Sc2Ti4N5 in C2/m
functional: r2SCAN meta-GGA
volume: 11 Å³ per atom

Cs3BS3 in P21/c
functional: r2SCAN meta-GGA
formation energy: -1.2 eV per atom

Ta4PbC2PS2 in P-6m2
functional: r2SCAN meta-GGA
magnetic moment: 0.0 μB per atom

BeGeN2 in P21, temperature: 300, carriers: holes, doping: 18
functional: r2SCAN meta-GGA
longitudinal modulus, as AMSET was given it: 420 GPa

Na2(NH3)2Te in C2/m
functional: vdW-DF3-opt2
volume: 15 Å³ per atom

MgZnO2 in Pna21
functional: r2SCAN, without spin-orbit coupling, over all directions
electron effective mass: 0.32 electron masses

Ba2AlNbO6 in P-3m1
functional: r2SCAN meta-GGA
calculated band gap: 3.3 eV

ScTiRh2SbTe in P-4m2
functional: r2SCAN meta-GGA
volume: 20 Å³ per atom